Computed values

Formula, Case, Method, Remark, pK_a at 25 °C
[TaF4(OH)2]⁻ = [TaOF4(OH)]²⁻ + H⁺ (aqueous), -, DLPNO-CCSD(T)/CBS//B3LYP-D4 plus ωB97M-V/SMD solvation with no outer waters and a literature proton hydration energy, the same calculation in ωB97M-V/SMD missed its lab check; the method's mean absolute error on like measurements is 4.4 log units, 8.3
the aqueous equilibrium C10H13N2O8³⁻ ⇌ C10H12N2O8⁴⁻ + H⁺, "ligand, in any protonation state: ethylenediaminetetraacetate", PBE0-D3(BJ)/SMD//B3LYP-D4 with no outer waters and a literature proton hydration energy, the same calculation in ωB97M-V/SMD missed its lab check; the method's mean absolute error on like measurements is 3.8 log units, 17.5